Q: What does WC give for TaMo4CN4 (P3m1)?
A: The density of states within about 0.2 eV of the Fermi energy is 0.394 states/eV per atom.

Task: estimate the optB86b-vdW result for monoclinic MoPAs (C2/m) (remark: doubtful: it includes the strain energy of another functional's geometry).
Answer: E_f -0.40 eV per atom

Q: What does LDA give for tetragonal Be2CdPbSe4 (I-4)?
A: The average electron effective mass is 0.35 m_0.

Task: estimate the r2SCAN result for Pt3Ni3Ge2Si (P-62m).
Answer: calculated energy band gap 0.00 eV

Task: estimate the PBEsol result for VInBiF6 (P3).
Answer: magnetic moment per atom 0.33 Bohr magnetons per atom

Experiment gives unstrained BeTe (F-43m) a smallest direct gap of 4.1 eV (298 K).
Q: What does r2SCAN0 give for zinc-blende beryllium telluride (sheared by +1.12% between the [110] and [001] axes)?
A: The calculated minimum direct band gap is 5.285 eV.

Q: What does HISS give for LaPt2Cu2 (P4/mmm)?
A: The average volume per atom is 18.7 Å^3/atom.

Q: What does r2SCAN+rVV10 give for WOI4 (P-1)?
A: The max. Γ phonon freq. (computed cell) is 805.6 cm^-1.

Task: estimate the r2SCAN+D3(BJ) result for HfZr2S2Se4 (P3m1).
Answer: a-axis lattice constant 3.734 Å, c-axis lattice parameter 18.23 Å, D_calc 5.586 g/cm3, mean nearest-neighbour distance 2.625 Å, shortest Hf–neighbor distance in the first coordination shell 2.551 Å and distance from hafnium to the furthest atom in its first coordination sphere 2.677 Å

Task: estimate the SevenNet-l3i5 (machine-learned potential) result for tetragonal BaMgO2 (P4/nmm) (remark: without LO-TO splitting).
Answer: top zone-centre optical mode 507 cm^-1

Task: estimate the TM result for trigonal KLiZnO2 (P3m1).
Answer: E_f -1.55 eV per atom

Q: What does PBEsol give for Cd2HgZn3Te6 (P3m1)?
A: The lowest zone-center optical phonon frequency (negative if imaginary) is 18.25 cm^-1, the average lattice thermal conductivity at 300 K is 2.356 W m-1 K-1, the 300 K lattice thermal conductivity (LTC) transverse to the c axis is 2.764 W m-1 K-1 and the average κL at 300 K (isotopically pure) is 2.388 W m-1 K-1.

Q: What does LDA give for monoclinic P2Se (P21/m) (-1.5% isotropic strain within the (001) plane)?
A: The strain energy per atom is 4.566 meV per atom and the avg. in-plane stress (+ = tension) is -2.392 GPa.

Task: estimate the PET-OMAD-S (machine-learned potential) result for orthorhombic La2PtPb3 (Imm2).
Answer: average volume per atom 29.7 Å^3/atom

Q: What does PBEsol give for tetragonal SrPdCuGe2 (I-4m2) (under an applied pressure of 12 GPa)?
A: The lowest zone-center optical phonon frequency (negative if imaginary) is 63.70 cm^-1.

Q: What does PBEsol give for tetragonal Sr2Mg2SiGe (P4mm) (under uniaxial strain of -1.5% in the [110] direction)?
A: The density of states within about 0.2 eV of the Fermi energy is 0.114 states/eV per atom, the strain energy per atom is 1.523 meV per atom and the uniaxial tensile stress (negative in compression) is -1.280 GPa.